DFT results

Compound & Case & Functional & Remark & Principal ¹³⁷Ba hyperfine value (smallest in size) [MHz] & Principal ¹³⁷Ba hyperfine value (middle in size) [MHz] & Principal ¹³⁷Ba hyperfine value (largest in size) [MHz] \\
\hline
monoclinic hafnium(IV) oxide & Ba_Hf–Ta_Hf complex, charge -2, spin 1/2, about C1 symmetry, nucleus: Ba with 7 O at 2.36 to 2.59 Å, part of the defect, 3.35 Å from the atom with the most spin & DFT-HSE06 & the isotropic part lacks core polarization & -1.86 & -3.01 & -3.22 \\